First-principles data

When the point defect Pd_Ge in GeSb₂Te₄ [R3m] (1 of 7 replaced) is calculated with DFT-r2SCAN (remark: doubtful: the moment doesn't fit the electron count, so bands are partly filled on this k-mesh), the net spin moment of the cell is 1.75 μB and the largest spin moment on one atom is 0.414 μB.
When the point defect Bi_Sn in TlSnCl₃ [P-1] (1 of 6 replaced) is calculated with r2SCAN+rVV10, the net spin moment of the cell is 0.999 μB and the largest spin moment on one atom is 0.409 μB.
When the point defect F_O (next to 3 Na, 2 Ni and 1 Pb) in Na₂NiPbO₄ [P2/m] (12.5% F substitution) is calculated with DFT-r2SCAN (remark: doubtful: the moment doesn't fit the electron count, so bands are partly filled on this k-mesh), the net spin moment of the cell is 4.76 μB and the largest spin moment on one atom is 1.670 μB.
When a neutral Pb vacancy (next to 2 S and 2 Se) in PbCd3S3Se [Cm] (32-atom cell) is calculated with DFT (LDA) (remark: doubtful), the net spin moment of the cell is 0.170 μB and the largest spin moment on one atom is 0.027 μB.
When the point defect Pb_Ga in CrGaF₄ [C2/c] (1 of 6 replaced) is calculated with r2SCAN+rVV10, the net spin moment of the cell is 19 μB and the largest spin moment on one atom is 2.717 μB.
When the point defect Ga_Pb in Na₂PbI₄ [Cmmm] (1 of 4 replaced) is calculated with r2SCAN+rVV10, the net spin moment of the cell is 1 μB and the largest spin moment on one atom is 0.342 μB.
When the point defect Cd_Si in C40 CrSi₂ (1 of 18 replaced) is calculated with DFT-r2SCAN, the net spin moment of the cell is 2 μB and the largest spin moment on one atom is 0.874 μB.
We ran AM05 on the point defect C_N (site 2 of 7) in Sc₄Al₃N₇ [R3m] (14.3% C substitution) (remark: doubtful) and found that its net spin moment of the cell is 0.074 μB and its largest spin moment on one atom is 0.031 μB.